Computed values

r²SCAN+rVV10 gives a short-circuited capacitor of tetragonal P4mm KNbO3(001) with Ir-terminated IrAl(001) electrodes (16 cation planes thick, ending in NbO2 below and KO above, CsCl-type IrAl strained to fit the film, abrupt single-domain model, polarized toward the top interface, planes counted from the interface that the polarization points away from) (remark: not checked against measurements; the electrode is strained by up to 6.1%) a PDOS of cation plane 13 at the Fermi level of 0.065 per eV per cation, a PDOS of cation plane 14 at the Fermi level of 0.0031 per eV per cation, a PDOS of cation plane 15 at the Fermi level of 0.40 per eV per cation and a PDOS of cation plane 16 at the Fermi level of 0.15 per eV per cation.
r²SCAN on r²SCAN+rVV10 geometries gives a Ta atom (in C8H24N4Ta; bonded to 4 N, and to O of the surface) of the adsorbed product of the step O-H* + Ta(NMe2)5 → O-Ta(NMe2)4* + HNMe2 on germanium (100) surface (2×1) whose dimers each carry one hydrogen atom and one OH group, with all the groups on the same side of the row (coverage 0.78 per nm²) (remark: the product may have lower forms) a ground-state q_Bader(Ta) of 2.61 e, a Bader charge on Ta in the core-hole state, including the charge of the hole of 2.33 e and a screening electrons gained by the adsorbate with the core hole (Bader count, which overstates charge transfer) of 0.27.